Computed values

bare W(110) vs. AlN(0001) with every outermost Al atom capped, NH2:NH3 = 3:1, initial uptake of tetrakis(dimethylamido)hafnium after the inhibitor trimethoxy(propyl)silane (100 Pa; a layer with a one-molecule gap in each cell wherever it stays), gas-phase precursor at a pressure of 10 Pa; transition-state theory on optB88-vdW//r2SCAN+rVV10 (no better than guessing on published processes) (remark: r2SCAN+rVV10 missed its lab check on sticking probabilities; first steps on ideal surfaces, not a film's selectivity; this approach missed its lab check on selectivity); log10 of the relative uptake rate on W(110) versus AlN at 150 °C: 7.1